Formula & Symmetry & Theory & Result \\
\hline
RbLaNb$_2$O$_7$ & #123 & r2SCAN & calculated smallest direct band-gap energy E$_g$,dir 2.32 eV \\
InAl$_2$N$_3$ & #36 & HSE06 & calculated smallest direct band-gap energy E$_g$,dir 3.51 eV; calculated E$_g$ (with SOC) 3.50 eV \\
ordered InSb$_{0.5}$P$_{0.5}$ & #122 & HSE06 & calculated smallest direct band-gap energy E$_g$,dir 0.76 eV; calculated E$_g$ (with SOC) 0.64 eV \\
Ca2PI & R-3m & r²SCAN+rVV10 & calculated smallest direct band-gap energy E$_g$,dir 2.18 eV \\